DFT results

Formula; Case; Functional; Remark; a_iso (33S, atom with the most spin, q = 0) [MHz]
Si dangling bond (backed by two Ge and one O) with added S near the interface of HfO2/SiO2 on Si0.75Ge0.25(001) strained to Si; in Si0.75Ge0.25, 0.4 Å from interface 4 (lower (001) face of Si0.75Ge0.25, against SiO2); HSE06 hybrid DFT; "one site in one model; this method missed its lab check"; 2.7